First-principles data

| crystal | symmetry | case | method | remark | result |
|---|---|---|---|---|---|
| YCuS2 | P2/m | - | r2SCAN | - | S rms displacement from equilibrium along a, ⟨u_a²⟩^(1/2), at 298 K 0.083 Å; u_rms(S) along b at 298 K 0.085 Å; square root of the c-axis mean-square displacement (MSD) of S at 298 K 0.088 Å |
| Ta3SBr7 | Cm | holes | r2SCAN + SOC | The undoped crystal's own electrons and holes change the coefficient by 10 μV/K or more up to 10¹⁸ per cm³ at 600 K and up to 10¹⁹ at 900 K, and the second set's often at heavier doping and lower temperature too. Those values, of which some even have their sign reversed, hang on the gap, and on giving electrons and holes the same relaxation time. r2SCAN usually makes a gap too narrow. HSE06 gives these bands a gap of 1.58 eV; The holes are so heavy that they may hop rather than move in bands, which the calculation assumes | Seebeck coefficient at 900 K and a carrier concentration of 1e+18 cm⁻³ -257 μV/K; Seebeck coefficient at 900 K and a carrier concentration of 1e+19 cm⁻³ 274 μV/K; Seebeck coefficient at 900 K and a carrier concentration of 1e+20 cm⁻³ 394 μV/K; Seebeck coefficient at 900 K and a carrier concentration of 1e+21 cm⁻³ 196 μV/K |
| Sr2TiO(PO4)2 | Cc | - | r2SCAN | - | E_hull 0.0 meV atom⁻¹; energy of cohesion 6.00 eV/atom; D_calc 4.18 g/cm³ |
| RbLiZn2O3 | P42/mnm | - | r2SCAN | - | frequency of the strongest IR mode 405 cm⁻¹; highest infrared intensity among the vibrational modes 692 km/mol; total integrated IR intensity 3136 km/mol; highest infrared-active longitudinal optical mode frequency 635 cm⁻¹ |
| VGe2 (vanadium digermanide) | P6222 | - | r2SCAN | - | vibrational free energy F_vib at T = 50 K 36 meV atom⁻¹; vibrational free energy F_vib at T = 100 K 34 meV atom⁻¹; vibrational free energy F_vib at T = 200 K 19 meV atom⁻¹; vibrational free energy F_vib at T = 298 K -6 meV atom⁻¹; vibrational free energy F_vib at T = 600 K -125 meV atom⁻¹; vibrational free energy F_vib at T = 1000 K -343 meV atom⁻¹ |
| AgIn5Te4Se4 | P-42m | - | r2SCAN+rVV10 and r2SCAN | - | frequency of the strongest IR mode 191 cm⁻¹; highest infrared intensity among the vibrational modes 551 km/mol; total integrated IR intensity 2209 km/mol; highest infrared-active longitudinal optical mode frequency 214 cm⁻¹ |
| AgHg2BSe4 | I-4 | - | HSE06 + SOC | - | Seebeck coefficient at zero doping and 300 K with 1/τ(E) ∝ DOS(E) -972 μV/K; Seebeck coefficient at zero doping and 600 K with 1/τ(E) ∝ DOS(E) -503 μV/K; Seebeck coefficient at zero doping and 900 K with 1/τ(E) ∝ DOS(E) -321 μV/K |
| SrMgIn3 | I-4m2 | - | r2SCAN | - | percentage lattice strain Δa/a at 1% volume dilatation 0.36; % change in c per 1% change in cell volume 0.28 |